- AgSbS (C2/m, #12), at a pressure of 3 GPa: GGA-PBEsol (remark: without LO-TO splitting) highest-frequency Γ mode without LO–TO splitting 264 cm⁻¹
- Mg2SnZnO4 (Pmm2): GGA-PBEsol (remark: without LO-TO splitting) highest-frequency Γ mode without LO–TO splitting 532 cm⁻¹
- SnSi3Ge6 (Cm), +3.38% shear strain between [010] and [100]: GGA-PBEsol (remark: without LO-TO splitting) highest-frequency Γ mode without LO–TO splitting 392 cm⁻¹
- rutile SnO₂ (P4₂/mnm, #136): GGA-PBEsol (remark: without LO-TO splitting) highest-frequency Γ mode without LO–TO splitting 733 cm⁻¹ [lab value: highest zone-centre phonon 777 cm⁻¹ (rutile, single crystal, B2g mode)]
- GaCo₂Ru (Fm-3m, #225), constrained to the FeCo₂Ga lattice: PET-OMat-S (machine-learned potential) (remark: without LO-TO splitting) highest-frequency Γ mode without LO–TO splitting 254 cm⁻¹
- AlGa₃InAs₂Sb₃ (Cm, #8), at a pressure of 4.5 GPa: GGA-PBEsol (remark: without LO-TO splitting) highest-frequency Γ mode without LO–TO splitting 352 cm⁻¹
- LuLaCs₂S₄ (P-3m1, #164): GGA-PBEsol (remark: without LO-TO splitting) highest-frequency Γ mode without LO–TO splitting 274 cm⁻¹
- PbBaTe₂ (R-3m, #166): GGA-PBEsol (remark: without LO-TO splitting) highest-frequency Γ mode without LO–TO splitting 103 cm⁻¹